Computed values

[PBEsol] ZrTiO4 (space group C2/m), V substituting for Ti, 1 in 6: net spin moment of the cell = 1 μB, largest spin moment on one atom = 0.653 μB
[PBEsol+U] ordered W0.5Mo0.5O3 (space group P4mm), V_O⁰ center (next to 1 Mo), 32-atom cell (remark: doubtful): net spin moment of the cell = 0.443 μB, largest spin moment on one atom = 0.223 μB
[r2SCAN] cubic gadolinium sesquioxide, O_i⁰ center, 40-atom cell: net spin moment of the cell = 110 μB, largest spin moment on one atom = 6.861 μB
[PBE+D3(BJ)] ZnZrI6 (space group R3), I_i⁰ center, 32-atom cell: net spin moment of the cell = 1 μB, largest spin moment on one atom = 0.273 μB
[PBEsol+D3(BJ)] chalcopyrite AgGaS2 (space group I-42d), neutral Ag vacancy, 32-atom cell (remark: doubtful): net spin moment of the cell = 0.301 μB, largest spin moment on one atom = 0.024 μB
[PBE] magnesium metasilicate (MgSiO3) (space group C2/m), Al_Si center, 25% Al: net spin moment of the cell = 1 μB, largest spin moment on one atom = 0.499 μB
[PBEsol] KI (space group Immm), Te substituting for I, under -2.25% of biaxial strain in the (110) plane, 6.25% Te: net spin moment of the cell = 1 μB, largest spin moment on one atom = 0.413 μB
[r2SCAN+rVV10] hexagonal lanthanum trichloride, V_La⁰ center, 24-atom cell: net spin moment of the cell = 3 μB, largest spin moment on one atom = 0.355 μB
[PBEsol] BP (space group Imm2), neutral P vacancy, under -1.2% of biaxial strain in the (110) plane, 32-atom cell (remark: doubtful: the moment doesn't fit the electron count, so bands are partly filled on this k-mesh): net spin moment of the cell = 0.777 μB, largest spin moment on one atom = 0.053 μB
[revPBE] HfZrGeSiO8 (space group I-4), neutral Hf vacancy, 48-atom cell: net spin moment of the cell = 4 μB, largest spin moment on one atom = 0.494 μB
[r2SCAN] boron nitride (BN) (space group P-6m2), C_N center (site 1 of 2), 12.5% C: net spin moment of the cell = 1 μB, largest spin moment on one atom = 0.191 μB
[PBEsol0] Na2PtO3 (space group Fddd), Al_Pt center, 1 in 4 (remark: doubtful): net spin moment of the cell = 1 μB
[PBE+D3(BJ)] β-trisilicon tetranitride (space group P63/m), Ga_Si center, 1 in 12 (remark: doubtful: the moment doesn't fit the electron count, so bands are partly filled on this k-mesh): net spin moment of the cell = 0.693 μB, largest spin moment on one atom = 0.074 μB
[PBEsol] YBaCuFeO5 (space group P4mm), N_O center (5-fold site), 10% N: net spin moment of the cell = 7.61 μB, largest spin moment on one atom = 3.021 μB
[PBE] SnGeSi10 (space group Cm), V_Si⁰ center (site 2 of 6), 36-atom cell (remark: doubtful): net spin moment of the cell = 0.248 μB, largest spin moment on one atom = 0.041 μB
[PBE] half-Heusler TiPtSn, vanadium at the titanium position, 1 in 8: net spin moment of the cell = 1 μB, largest spin moment on one atom = 1.287 μB
[PBE] ordered Ge1.5Si1.5N4 (space group Pm), Ga_Si center (site 2 of 3), 1 in 6 (remark: doubtful): net spin moment of the cell = 0.000 μB, largest spin moment on one atom = 0.000 μB
[r2SCAN] LiInO2 (space group I41/amd), neutral Li-on-In antisite, under +1.2% of biaxial strain in the (001) plane, 32-atom cell: net spin moment of the cell = 2 μB, largest spin moment on one atom = 0.208 μB
[PBE+D3(BJ)] ordered GaTe0.25Se0.75 (space group P3m1), Sb_Te center, 1 in 4 (remark: doubtful): net spin moment of the cell = 0.333 μB, largest spin moment on one atom = 0.059 μB
[WC] ordered Hf0.5Zr0.5O2 (space group Pc), F_O center (site 4 of 4), 12.5% F (remark: doubtful): net spin moment of the cell = 0.216 μB, largest spin moment on one atom = 0.050 μB
[PBEsol] ordered In0.4Ga0.6As0.6Sb0.4 (space group Cm), Sb_In⁰ center (next to 1 As and 3 Sb), 30-atom cell (remark: doubtful): net spin moment of the cell = 0.445 μB, largest spin moment on one atom = 0.072 μB
[r2SCAN] ordered Sn0.5Si0.5O2 (space group Cmmm), N_O center (4-fold site), 12.5% N: net spin moment of the cell = 1 μB, largest spin moment on one atom = 0.673 μB
[SCAN] TiNiGe (space group Pnma), neutral H interstitial, 24-atom cell (remark: doubtful: the moment doesn't fit the electron count, so bands are partly filled on this k-mesh): net spin moment of the cell = 0.547 μB, largest spin moment on one atom = 0.068 μB
[vdW-DF2] ordered Ga0.5Al0.5Se0.75S0.25 (space group P3m1), Cl_S center (site 1 of 2), 12.5% Cl (remark: doubtful: the moment doesn't fit the electron count, so bands are partly filled on this k-mesh): net spin moment of the cell = 0.778 μB, largest spin moment on one atom = 0.156 μB
[r2SCAN] Ca2SiCO6 (space group R32), Lu_Ca center, 1 in 8 (remark: doubtful): net spin moment of the cell = 0.109 μB, largest spin moment on one atom = 0.002 μB
[LDA] YScInN3 (space group Imm2), Ba_Y center, 1 in 5 (remark: doubtful: the moment doesn't fit the electron count, so bands are partly filled on this k-mesh): net spin moment of the cell = 0.787 μB, largest spin moment on one atom = 0.083 μB
[PBE] InGa4P5 (space group Imm2), neutral P vacancy (next to 2 Ga and 2 In), 30-atom cell (remark: doubtful): net spin moment of the cell = 0.335 μB, largest spin moment on one atom = 0.035 μB
[PBEsol+D3] ordered Sn0.25Ge0.25Si0.5O2 (space group Cmm2), H_O center (next to 1 Ge, 1 Si and 1 Sn), 6.25% H (remark: doubtful): net spin moment of the cell = 0.103 μB, largest spin moment on one atom = 0.025 μB
[rVV10] ordered W0.5Mo0.5STe (space group P-6m2), Cr_Mo center, under -1.6% of biaxial strain in the (0001) plane (on the ordered crystal's own axes), 1 in 4 (remark: doubtful): net spin moment of the cell = 0.369 μB, largest spin moment on one atom = 0.742 μB
[PBEsol] caesium hexafluoromanganate(IV) (Cs2MnF6) (space group Fm-3m), V_Cs⁰ center, 36-atom cell: net spin moment of the cell = 11 μB, largest spin moment on one atom = 2.480 μB
[PBE] MgCaO2 (space group R-3m), V_Mg⁰ center, 28-atom cell: net spin moment of the cell = 1.952 μB, largest spin moment on one atom = 0.198 μB
[r2SCAN+D3(BJ)] ordered AlSe0.5S0.5 (space group P-6m2), P_S center, 1 in 8 (remark: doubtful): net spin moment of the cell = 1 μB